First-principles data

r2SCAN+rVV10 gives the reaction C6H13S* + H* → HexSH at a full inhibitor layer of hexanethiol (bound by HexSH + OH* → C6H13S* + H2O; 4.2 per nm²) on amorphous HfO₂ film surface with an areal OH density of 6.7/nm² (1.19 nm² supercell) (remark: one patch of a glass that a learned potential made) a Bader net atomic charge of the reacting Hf at the saddle point of 2.57 e, a Bader net atomic charge of the reacting O at the saddle point of -1.32 e, a Bader net atomic charge of the reacting H at the saddle point of 0.31 e and a Bader net atomic charge of the reacting S at the saddle point of -0.40 e.
r2SCAN+rVV10 predicts that the reaction O-Hf(C5H5)(OH)2* + H2O → O-Hf(OH)3* + CpH (co-reactant's ligand exchange; following O-H* + HfCp(NMe2)3 → O-Hf(C5H5)(NMe2)2* + HNMe2 and then O-Hf(C5H5)(NMe2)2* + H2O → O-Hf(C5H5)(NMe2)(OH)* + HNMe2 and then O-Hf(C5H5)(NMe2)(OH)* + H2O → O-Hf(C5H5)(OH)2* + HNMe2; the grafted Hf is bonded to one O of the surface) on low-cristobalite SiO₂(101) with 4.9 single silanol groups per square nanometre (1.63 nm² surface cell) has a Bader net atomic charge on the reacting Hf atom, transition state of 2.67 e, a Bader net atomic charge on the reacting O atom, transition state of -1.24 e and a Bader net atomic charge on the reacting H atom, transition state of 0.44 e.
r2SCAN+rVV10 gives the reaction HfCp(NMe2)3 → Hf(C5H5)(NMe2)2* + NMe2* (HfCp(NMe2)3 = (cyclopentadienyl)tris(dimethylamido)hafnium) on W(110) (clean surface) (1.13 nm² supercell) (remark: crowded by its periodic images) a Bader net atomic charge of the reacting Hf at the saddle point of 2.00 e and a Bader net atomic charge of the reacting N at the saddle point of -1.21 e.
r2SCAN+rVV10 predicts that the reaction N-Hf(C5H5)(NMe2)2* + NH3 + NH3 → N-Hf(C5H5)(NH2)(NMe2)* + HNMe2 + NH3 (co-reactant's ligand exchange; following N-H* + HfCp(NMe2)3 → N-Hf(C5H5)(NMe2)2* + HNMe2; the grafted Hf is bonded to one NH of the surface) on β-Si₃N₄(0001) with 6.0 surface NH₂ and 6.0 surface NH species per square nanometre (1.50 nm² surface cell) has a Bader net atomic charge on the reacting Hf atom, transition state of 2.42 e.
r2SCAN+rVV10 predicts that the reaction HfCl4 → HfCl3* + Cl* at a full inhibitor layer of diethyl sulfide (bound by Et2S → C2H5S* + C2H5*; 2.5 per nm²), less one molecule per cell, on Ru(0001) (clean surface) (1.57 nm² supercell) (remark: an unconfirmed saddle) has a Bader net atomic charge of the reacting Hf at the saddle point of 2.12 e and a Bader net atomic charge of the reacting Cl at the saddle point of -0.57 e.